Simulation summary

Ni5GeAs (P4/mmm)
functional: DFT (r2SCAN)
E_form: -0.24 eV atom⁻¹

Ca2Cu2Sn3 (Cmcm)
functional: DFT (r2SCAN)
E_form: -0.42 eV atom⁻¹

TlHoTe2 (R-3m)
functional: DFT (r2SCAN)
E_form: -1.25 eV atom⁻¹

MgNb4O10 (P1)
functional: DFT (r2SCAN)
E_form: -2.85 eV atom⁻¹